Within r2SCAN meta-GGA, Cd3 Cl3 P1 [Pm, monoclinic] is found to have a unit-cell edge length a of 6.956 angstrom, a unit-cell parameter b of 4.381 angstrom and a lattice parameter c of 6.994 angstrom.
Within DFT-LDA, B_Si in S1 Se1 Si1 [C2/m, monoclinic] (substituted fraction x = 1/12) is found to have a calculated widest band gap in the vicinity of the Fermi level of 1.743 eV and a calculated HOMO-LUMO energy gap ΔEHL of 0.000 eV.
Within HSE03, a neutral Pt vacancy (site 2 of 3) in SrPt3 [R-3m] (36-atom cell) is found to have a DOS near EF (about ±0.4 eV) of 0.457 states/eV per atom.
Be2 Cd1 S4 Te4 Zn5 [Cm, monoclinic] was studied in PET-OMAD-S+D3(BJ) (machine-learned potential), where its modulus of rigidity (Hill average) equals 27.77 GPa, its VRH-averaged elastic modulus E equals 72.86 GPa, its Γ-point frequency of the computational cell's topmost phonon branch equals 559.3 1/cm, its formation energy referenced to the Pm phases of Cd3BeS2Te2 and Zn3BeS2Te2 equals -0.388 meV per atom, its Hill-averaged Poisson ratio equals 0.312 and its aggregate compressional wave velocity VP equals 4.426 km s⁻¹.
Ta_Nb (site 1 of 2) in C4 Hf1 Nb3 [Cmmm, orthorhombic] (substituted fraction x = 1/12) was studied in SG4, where its DOS near EF (about ±0.4 eV) equals 0.331 states/eV per atom.
As1 Hf2 P1(11-20) surface [P6_3/mmc, hexagonal] (9.2-Å-thick slab) was studied in DFT (PBEsol), where its mean nearest-neighbor separation equals 2.518 angstrom, its film thickness (nucleus to nucleus) equals 7.694 angstrom and its min. internuclear distance equals 2.431 angstrom.
Co5 Fe6 Ni1 Pt2 [Amm2, orthorhombic] was studied in r2SCAN meta-GGA, where its DOS near EF (about ±0.4 eV) equals 0.659 states/eV per atom, its spin polarization P close to the Fermi level equals -60.54 %, its maximum site-projected spin moment equals 3.131 μ_B and its formation energy referenced to the I4mm phases of Fe3Co3Pt and Fe3Ni3Pt equals 15.15 meV per atom.
Cu1 Ge1 Ni1 Si1 Sr2 [Pmm2, orthorhombic] was studied in r2SCAN meta-GGA, where its volume equals 24.1 A^3/atom.